Calculated properties

With PET-MAD-S 1.6 (machine-learned potential), we obtain for In5GaP6 in #21 a bulk modulus of 67 GPa.

Calculations on HfMoCN in Pmn21 with PET-MAD-S 1.6 (machine-learned potential) yield a bulk modulus of 282 GPa.